Calculated properties

Rh(EtCp)(chd) adsorbed on Rh(211) precovered with 7.9 NH per nm², 1.78 nm² cell, chd: 1,3-cyclohexadiene by RPBE//rev-vdW-DF2 (remark: the same calculation in rev-vdW-DF2 missed its lab check on clean surfaces; an adsorbate's ring lies on the surface, and has nearly left its metal; it binds differently on the clean surface) -> adsorption energy relative to that on the clean surface (positive = destabilized) 1.26 eV
Ge(111), with one Br on each top Ge atom, etch step (*Ge)2GeBr2 + F(g) → (*Ge)GeBr2F + *Ge• (F• breaking the Ge-Ge back bond; once the site has reacted with 1 Br2), 1.25 nm² cell by r²SCAN+rVV10 (remark: this method missed its lab check on barriers; an adsorbed atom starts beneath the surface; includes the strain of a crowded layer; no saddle was found; semilocal DFT tends to lower or remove radicals' barriers) -> activation energy from the initial state 0.00 eV
reaction NiCp(NO)* → Ni(NO)* + (Cp)* on Al/Ni-terminated NiAl(110) precovered with 10.7 H per nm², 0.94 nm² of surface per periodic cell by RPBE//rev-vdW-DF2 (remark: the layer rearranges into a higher form than its reference, and a lower one may exist; the barrier may be too high, as the path starts above the reactants' lowest state; the saddle has no imaginary mode on a rigid slab) -> ETS − EIS, with the adsorbed reactant as initial state 3.47 eV
a-In2O3, reaction In-O + H2 → In-H + H-O of one molecule with one In-O bond, before the molecule is introduced, representative 2.23 Å In–O bond, attacked In with 6 O neighbours, leaving O with 4 In at 101°, 103°, 114° to the bond by r²SCAN+rVV10 (remark: a learned potential made the glass) -> Bader effective charge of the In being attacked 1.95 e, atoms-in-molecules (AIM) net charge of the leaving oxygen -1.26 e